DFT results

compound  symmetry  system  theory  remark  electron affinity [eV]  expt.
Mg3SSeTe  P3m1  (11-20) surface, 4.2 Å film  HSE06@PBE  -  2.91  -
α-SnS  Pnma  (010) surface, 10.1 Å film  LDA  doubtful  4.41  SnS (Pnma): electron affinity 3.65 eV (single crystal, 300 K, XPS and IPES)
(11-20)-oriented AlBN2 surface  P3m1  d_slab = 7.1 Å  WC  -  2.45  -
(10-10)-oriented lonsdaleite elemental silicon surface  -  film thickness: 10.0 Å, termination: H  HSEsol  -  3.56  -
(110)-oriented B1 lead monosulfide surface  -  d_slab = 12.5 Å  PBEsol  -  3.56  PbS (Fm-3m): electron affinity 4.6 eV (300 K)
LiBO2  P21/c  (010) surface, 6.6 Å film  r²SCAN  -  0.71  -
(11-20)-oriented aluminum(III) oxide surface  R-3  d_slab = 4.8 Å  PBE  -  3.40  Al2O3 (amorphous): electron affinity 3 eV
MgZnO2  C2/m  (010) surface, 4.5 Å film  HSEsol  -  3.65  -